DFT results

Crystal	Space group	Method	Remark	Result
SnGeSi₂O₈	Cmmm, No. 65	rigid-ion Morse (force field)	without LO-TO splitting	highest-frequency Γ mode without LO–TO splitting 974 cm-1
AgCu5Sb2	Amm2	GGA-PBE	-	density ρ 8.540 g/cm3; mean NN distance 2.615 Å; cell parameter a 4.207 Å; lattice constant b 5.718 Å; cell parameter along the c axis 10.82 Å; Sb-site bond length averaged over the 12 nearest neighbours 2.924 Å